Q: What does DFT-r2SCAN give for VO2F (Cc)?
A: The average electron effective mass is 2.80 m_0.

Task: estimate the DFT-r2SCAN result for La2Ti3O9 (P-1).
Answer: average electron effective mass 2.70 m_0

Q: What does DFT-r2SCAN give for NaLiZn3O4 (Cm)?
A: The average electron effective mass is 0.31 m_0.

Q: What does r²SCAN+rVV10 give for KNaNbCl6 (P-31c)?
A: The average electron effective mass is 6.00 m_0.

Q: What does r²SCAN+rVV10 give for Cs3Tb2DyS6 (C2/m)?
A: The average electron effective mass is 0.47 m_0.

Task: estimate the r²SCAN+rVV10 result for C6H11O5N (P1).
Answer: average electron effective mass 5.80 m_0

Q: What does DFT-r2SCAN give for SrMg2V2O8 (I41cd)?
A: The average electron effective mass is 12.00 m_0.

Q: What does DFT-r2SCAN give for TlRu2(P2O7)2 (P-1)?
A: The average electron effective mass is 13.00 m_0.

Q: What does r²SCAN+rVV10 give for Na2Ca3PaTe6 (C2/m)?
A: The average electron effective mass is 11.00 m_0.

Q: What does r²SCAN+U give for CoFe3(PO4)4 (Pm)?
A: The average electron effective mass is 17.00 m_0.

Task: estimate the r²SCAN+rVV10 result for Fr2NaDyBr6 (Fm-3m).
Answer: average electron effective mass 1.60 m_0

Q: What does DFT-r2SCAN give for Rb2TeO3 (C2/m)?
A: The average electron effective mass is 1.40 m_0.

Q: What does r²SCAN+rVV10 give for Fr2TaBr6 (Fm-3m)?
A: The average electron effective mass is 3.70 m_0.

Q: What does r²SCAN+U give for Mn2NbO3(PO4) (Cm)?
A: The average electron effective mass is 7.70 m_0.

Q: What does r²SCAN+rVV10 give for Rb2NbI4Cl2 (C2/m)?
A: The average electron effective mass is 3.90 m_0.

Q: What does r²SCAN+rVV10 give for K2NbBr6 (I4/mmm)?
A: The average electron effective mass is 1.40 m_0.